Computed values

bare tungsten(110), reaction HfCp2Me2 → Hf(C5H5)2Me* + Me* (HfCp2Me2 = bis(cyclopentadienyl)dimethylhafnium) at a full inhibitor layer of butanethiol (bound by BuSH → C4H9S* + ½ H2; 6.1 per nm²), 10 Pa gas pressure, 1.48 nm² cell
functional: transition-state theory on r2SCAN+rVV10
remark: not checked against measurements; a surface atom is drawn up, over an unknown barrier; from a constrained structure, not a true saddle; with estimated vibrations
log10 of the frequency factor for reaction of the adsorbed molecule in s⁻¹ at 250 °C: 10.0
log10[k(250 °C)/s⁻¹] for the adsorbed precursor state reacting: -68.0

bare ruthenium(0001), bis(cyclopentadienyl)dimethylhafnium adsorbed on a full inhibitor layer of trimethoxy(propyl)silane (bound by Si(nPr)(OMe)3 → SiC6H15O3* + ½ H2; 1.9 per nm²), cell footprint 1.57 nm²
functional: transition-state theory on optB88-vdW//r2SCAN+rVV10
remark: not checked against measurements; with estimated vibrations
molecular desorption activation energy from the local Arrhenius slope at 250 °C: 0.73 eV
lg(k$_{des}$/s⁻¹), molecular desorption, T = 150 °C: 9.1
lg(k$_{des}$/s⁻¹), molecular desorption, T = 250 °C: 10.8
lg(k$_{des}$/s⁻¹), molecular desorption, T = 350 °C: 11.9

non-crystalline Si$_{3}$N$_{4}$ with 4.3 surface NH$_{2}$ and 4.3 surface NH per square nanometer, reaction C2H2N3* + H2O → triazole + OH* at a full inhibitor layer of 1,2,4-triazole (bound by triazole + NH2* → C2H2N3* + NH3; 3.4 per nm²), cell footprint 1.16 nm²
functional: HSE06-D3(BJ)//r2SCAN+rVV10
remark: r2SCAN+rVV10 missed its lab check on layers' densities and losses; its edge-sharing tetrahedra may be unusually reactive; one patch of a glass that a learned potential made; the slab has a lower form
ΔE, separated reactants → adsorbed products: -1.23 eV
reaction energy between isolated reactants and isolated products: -0.15 eV
energy required to desorb the gaseous product: 1.08 eV

a-HfO$_{2}$ (6.7 OH/nm²), reaction O-[C2H6ClSi]* + Hf(NMe2)4 → O-Hf(NMe2)3* + [C2H6ClSi]NMe2 (Hf(NMe2)4 = tetrakis(dimethylamido)hafnium) at a full inhibitor layer of dichlorodimethylsilane (bound by SiMe2Cl2 + H* → SiC2H6Cl* + HCl; 3.3 per nm²), less one molecule per cell,, cell footprint 1.19 nm²
functional: HSE06-D3(BJ)//r2SCAN+rVV10
remark: not checked against measurements; one patch of a glass that a learned potential made
ΔE, separated reactants → adsorbed products: 0.23 eV
reaction energy between isolated reactants and isolated products: -0.64 eV

α-cristobalite SiO2(101) with 4.9 OCH3 per nm², reaction RuO4 → RuO4* (with its Ru=O added across a bond of the surface's Si, which opens), 1.63 nm² cell, gas at 10 Pa
functional: transition-state theory on rev-vdW-DF2//r2SCAN+rVV10
remark: this method missed its lab check on sticking probabilities; with estimated vibrations
log10[k(250 °C)/s⁻¹] for the adsorbed precursor state reacting: -7.1

bare copper(111), HfCl4 adsorbed on a full inhibitor layer of thiophene (bound by thiophene → C4H3S* + ½ H2; 4.7 per nm²), 10 Pa gas pressure, 1.48 nm² cell
functional: transition-state theory on optB88-vdW//r2SCAN+rVV10
remark: not checked against measurements; with estimated vibrations
base-10 logarithm of the equilibrium fractional coverage of the intact adsorbate at 250 °C, without reactions: -8.5

bare TaN(100) (cubic, distorted), reaction hexyne → C6H10* (in which its C bonds to the surface's N; hexyne = 3-hexyne), cell footprint 1.54 nm²
functional: r2SCAN+rVV10
remark: this method missed its lab check on barriers; a structure isn't fully relaxed; the ideal slab's distortion is peculiar to this cell
activation barrier relative to the adsorbed state: 1.33 eV
TS energy relative to separated reactants: -1.13 eV

fully OH-covered 4H-SiC(0001) with one OH on each top Si site, reaction Mo(PhEt)2 → Mo(PhEt)* + PhEt (Mo(PhEt)2 = bis(ethylbenzene)molybdenum), cell footprint 0.98 nm²
functional: HSE06-D3(BJ)//r2SCAN+rVV10
remark: r2SCAN+rVV10 missed its lab check on barriers; a lower path may exist; crowded by its periodic images; on the hexagonally stacked one of this polytype's two terraces; the path was followed in a higher electronic state; the saddle covers only part of the step; the saddle may be that of another motion
TS energy relative to separated reactants: 1.37 eV

ZnO(0001) (wurtzite, hydroxylated, bridging OH 5.6/nm²), tetrakis(dimethylamido)hafnium adsorbed on a full inhibitor layer of (dimethylamino)trimethylsilane (bound by SiMe3(NMe2) + H* → SiC3H9* + C2H7N; 2.8 per nm²), cell footprint 1.44 nm²
functional: optB88-vdW//r2SCAN+rVV10
remark: not checked against measurements; the polar slab has an unscreened field
energy change on adsorption of the intact molecule (negative if bound): -0.76 eV

TiN(100) (clean surface), reaction [C6H6N]* + TiBr4 → Br* + [C6H6N]TiBr3 at a full inhibitor layer of aniline (bound by aniline → C6H6N* + ½ H2; 4.5 per nm²), cell footprint 1.78 nm²
functional: rev-vdW-DF2//r2SCAN+rVV10
remark: not checked against measurements; other bonds change too
ΔE, separated reactants → adsorbed products: 0.52 eV
reaction energy between isolated reactants and isolated products: 1.11 eV

(2×1)-reconstructed Si(100) with each dimer capped by one OH and one H (OH groups all on the same side of the row), HfCl4 adsorbed on a full inhibitor layer of (dimethylamino)trimethylsilane (bound by SiMe3(NMe2) + H* → SiC3H9* + C2H7N; 3.4 per nm²), less one molecule per cell,, cell footprint 1.18 nm²
functional: r2SCAN+rVV10
remark: not checked against measurements
energy change on adsorption of the intact molecule (negative if bound): -0.99 eV

hydroxyl-covered hexagonal La$_{2}$O$_{3}$(0001) (OH coverage 10.0 nm⁻²), reaction O-H* + Hf(NMe2)4 → O-Hf(NMe2)3* + HNMe2 (Hf(NMe2)4 = tetrakis(dimethylamido)hafnium), 10 Pa gas pressure, 1.20 nm² cell
functional: transition-state theory on ωB97M-V//r2SCAN+rVV10
remark: r2SCAN+rVV10 missed its lab check on sticking probabilities; a lower path may exist; includes a rearrangement of the surface; other bonds change too; the slab has a lower form; the surface has many forms, and lower ones may exist
Arrhenius activation energy at 250 °C, relative to the adsorbed state: 0.40 eV
log10[k(250 °C)/s⁻¹] for the adsorbed precursor state reacting: 9.1

β-Mo$_{2}$N-type W$_{2}$N(001), tetragonal, bare, reaction HfCl4 → HfCl3* + Cl* at a full inhibitor layer of (dimethylamino)trimethylsilane (bound by SiMe3(NMe2) → SiC5H14N* + ½ H2; 2.0 per nm²), less one molecule per cell,, cell footprint 1.46 nm²
functional: r2SCAN+rVV10
remark: not checked against measurements; its electronic state is in doubt; the slab has a lower form
TS energy relative to separated reactants: -3.43 eV
activation barrier relative to the adsorbed state: 0.33 eV
change in transition-state energy due to the inhibitor (inhibited − uninhibited, most favorable site on each): 0.50 eV
ΔE, separated reactants → adsorbed products: -3.50 eV

wurtzite-type CoO(0001) surface with a bridging OH coverage of 5.7 nm⁻² (model of the native oxide of Co), reaction O-H* + Ru(PhEt)(Et-chd) → O-Ru(PhEt)(Et-chd·H)* (Ru(PhEt)(Et-chd) = (1-ethyl-1,4-cyclohexadiene)(ethylbenzene)ruthenium), 10 Pa gas pressure, 1.40 nm² cell
functional: transition-state theory on rev-vdW-DF2//r2SCAN+rVV10
remark: this method missed its lab check on sticking probabilities; a lower path may exist; crowded by its periodic images; this method nearly closes the oxide's gap; with estimated vibrations
log10[k(250 °C)/s⁻¹] for the adsorbed precursor state reacting: 2.0

a-Al$_{2}$O$_{3}$ (7.2 OH/nm²), reaction O-H* + MoO2(acac)2 → O-MoO2(acac)* + Hacac (MoO2(acac)2 = bis(acetylacetonato)dioxomolybdenum) at a full inhibitor layer of aniline (bound by aniline + OH* → C6H6N* + H2O; 4.5 per nm²), cell footprint 1.11 nm²
functional: rev-vdW-DF2//r2SCAN+rVV10
remark: not checked against measurements; a surface atom is drawn up, over an unknown barrier; from a constrained structure, not a true saddle; one patch of a glass that a learned potential made; the slab has a lower form
TS energy relative to separated reactants: 4.74 eV

bare cobalt(0001), reaction RuCp2 → Ru(C5H5)* + C5H5* (RuCp2 = bis(cyclopentadienyl)ruthenium), 10 Pa gas pressure, 0.84 nm² cell
functional: transition-state theory on rev-vdW-DF2//r2SCAN+rVV10
remark: this method missed its lab check on sticking probabilities; a higher saddle may lie on the way; crowded by its periodic images; the adsorbed molecule has a nearly broken bond
log10[k(250 °C)/s⁻¹] for the adsorbed precursor state reacting: 4.6